DFT results

Ru substituting for Ni at the coincidence interface of NiAl(110) with two sheets of graphene, one solute atom per 1.04 nm², matched at 9:20 surface cells, rotated by 30°, graphene strained by 0.8% and -1.2% by rev-vdW-DF2 (remark: not checked against measurements; an idealized interface, with no sites tried inside the graphene) => segregation energy from a substitutional site in bulk NiAl (negative if bound) (most stable site) 0.10 eV
W_Al at the Σ5 (210)[001] STGB of CsCl-type NiAl, solute coverage of one atom per 0.73 nm² by r2SCAN (remark: not checked against measurements) => segregation energy from a substitutional site in bulk NiAl (negative if bound) (most stable site) -0.93 eV